GeSiTe3 in P-31m, (0001) facet by r2SCAN+rVV10 -> γ_surf 0.2 J/m^2
LiMnPd14S16 in Cm, (011) surface by DFT (r2SCAN) (remark: may be polar) -> γ_surf 0.9 J/m^2
TlMg3Zn8Te12 in P1, (010) facet by DFT (r2SCAN) (remark: may be polar) -> γ_surf 0.4 J/m^2
La2Si in I4/mcm, (312) surface by DFT (r2SCAN) -> γ_surf 0.8 J/m^2
BeS in R3m, (0001) surface by DFT (r2SCAN) (remark: may be polar) -> γ_surf 0.9 J/m^2
Li2CdTe2 in P3m1, (01-13) facet by r2SCAN+rVV10 -> γ_surf 0.3 J/m^2
VMnP in P-62m, (21-31) surface by r2SCAN+rVV10 -> γ_surf 2.2 J/m^2
MnCoSb2 in P-3m1, (20-21) facet by DFT (r2SCAN) -> γ_surf 1.1 J/m^2
β′-arsenic telluride, (001) facet by r2SCAN+rVV10 -> γ_surf 0.2 J/m^2
Be2NiMnAl2O8 in P21/m, (10-1) facet by r2SCAN+U -> γ_surf 1.9 J/m^2
ordered HfGa0.5Al0.5 in P21/c, (100) facet by DFT (r2SCAN) -> γ_surf 1.8 J/m^2
Nb35WN18 in Cm, (11-1) surface by DFT (r2SCAN) -> γ_surf 2.8 J/m^2
K6Sn2SiS9 in Pnma, (010) facet by DFT (r2SCAN) -> γ_surf 0.3 J/m^2
SrRhAl4 in Cmcm, (021) surface by DFT (r2SCAN) -> γ_surf 1.1 J/m^2
Cu2PtAl in I-4m2, (112) facet by r2SCAN+rVV10 -> γ_surf 1.8 J/m^2
AcNi2As2 in Pnma, (001) facet, spin-restricted by DFT-PBEsol -> γ_surf 1.2 J/m^2